Na₄IrO₄ (#87) was studied in r²SCAN+rVV10, where its highest magnetic moment on any atom equals 1.16 Bohr magnetons, its μ_0M_s equals 0.00 T and its min(E_non-FM) − E_FM equals -10 meV per magnetic atom.